When KCa4P2Br3 (space group R-3m) is calculated with r2SCAN meta-GGA, the magnetic moment is 0.00 μB per atom.

We ran r²SCAN+rVV10 on BiBe$_3$Hf$_2$ (space group R$\bar{3}$m) and found that its magnetic moment is 0.00 μB per atom.

When AgHg2GaS4 (space group I-42m) is calculated with r2SCAN meta-GGA, the magnetic moment is 0.00 μB per atom.

We ran r2SCAN meta-GGA on Sn$_9$Ru$_{14}$Ta$_5$ (space group I4/mmm) (remark: the magnetic order is undecided) and found that its magnetic moment is 0.00 μB per atom.

We ran r²SCAN+rVV10 on MoW$_2$Ta$_3$LaS$_{12}$ (space group P3) and found that its magnetic moment is 0.00 μB per atom.

When CdCs$_2$Te$_2$ (space group Ibam) is calculated with r²SCAN+rVV10, the magnetic moment is 0.00 μB per atom.

We ran r²SCAN+rVV10 on Sc2Te2Se (space group C2/c) and found that its magnetic moment is 0.00 μB per atom.

We ran r²SCAN+rVV10 on Sn3Se4 (space group R-3m) and found that its magnetic moment is 0.00 μB per atom.

We ran r2SCAN meta-GGA on post-perovskite RhCaO$_3$ (remark: the magnetic order is undecided) and found that its magnetic moment is 0.20 μB per atom.

When Pd$_4$IrSb$_5$ (space group C2/c) is calculated with r2SCAN meta-GGA, the magnetic moment is 0.00 μB per atom.

When CdMg$_5$O$_6$ (space group C2/m) is calculated with r2SCAN meta-GGA, the magnetic moment is 0.00 μB per atom.

We ran r²SCAN+rVV10 on CsC$_8$Te (space group P$\bar{1}$) and found that its magnetic moment is 0.00 μB per atom.